Crystal	Space group	Functional	Remark	Phonon frequency ω of the strongest Raman-active mode with 120 < ω < 400 cm⁻¹ [cm⁻¹]
trigonal KAl(SeO4)2	P-3, #147	r²SCAN	with a line 80% as strong at 330 cm⁻¹	361